When a Cl interstitial in paraguanajuatite (bismuth selenide) (using elemental reference phases for the atomic chemical potentials) is calculated with HSE06 (remark: a lower state may be missing; not checked against measurements), the midgap formation energy is 0.73 eV, the thermodynamically stable charge state at EF = E_VBM + Eg/2 is 1 e and the E_form at the VBM (q = +1) is 0.32 eV.